mTASK predicts that hexagonal SnZn2Pt in #194 (on the lattice of PtZn2Ge) has a computed band gap of 0.0 eV.
DFT-HSE06 predicts that VO2 in Pa-3 (on the lattice of SnO2) (remark: doubtful) has a computed band gap of 1.1 eV. As measured, unstrained VO2 (monoclinic M) has a band gap of 0.7 eV (approximate, insulating low-temperature phase).